Simulation summary

When a nearest-neighbor N_O–Zn_In pair in cubic indium sesquioxide (spin-1 defect with charge +2, at the indium site surrounded by 6 oxygen atoms at an average of 2.19 Å, symmetry close to C1) is calculated with HSE06 hybrid DFT (remark: such values missed their lab check; not corrected for spin contamination), the ZFS parameter D (spin-spin only) is 34644 MHz and the magnitude of the transverse zero-field splitting from dipolar spin-spin coupling alone is 367 MHz.